Computed values

O vacancy near where SiO2 meets the (11-20) face of 4H-SiC, 2.2 Å deep in the a-SiO2 layer measured from interface 2, bonded to 2 Si
functional: TASK
remark: one site in one model; shallow levels aren't counted
most stable charge state from the VBM to the CBM of 4H-SiC: 0.00 e

complex of added fluorine and a trivalent silicon center (back-bonded to three C) near the interface in Al2O3-covered 4H-SiC(0001), 0.9 Å inside 4H-SiC from interface 1, Al2O3/4H-SiC on the (0001) Si face
functional: HISS
remark: one site in one model; shallow levels aren't counted; a lower structure may be missing
most stable charge state from the VBM to the CBM of 4H-SiC: 0.00 e